1. rhombohedral GaGeSiP (R3m): r2SCAN meta-GGA volume 21 Å³/atom